With LAK on r²SCAN geometries, we obtain for a Zn atom (bonded to 4 O; 3.66 Å from the defect) at interstitial H (charge -1; as a hydroxyl; nearest metals Ga at 2.5 Å, Zn at 2.7 Å, In at 2.8 Å, In at 3.1 Å and In at 3.1 Å) in underdense amorphous InGaZnO4 of density 4.75 g/cm³ (remark: such values missed their lab check; a learned potential made the glass; metals trap two of the electrons, and in HSE06 such forms are almost never as stable as charge +1; includes a lasting rearrangement of the glass; the sign means little, as η is near 1) a quadrupole coupling C_Q of ⁶⁷Zn of 25.7 MHz.